Computed values

K3In2Bi2 [Immm] by r2SCAN+rVV10 => daylight through a 10 nm film 44 %, width of hyperbolic range 0.61 eV, mean interband ε2 from 800 to 2500 nm 4.7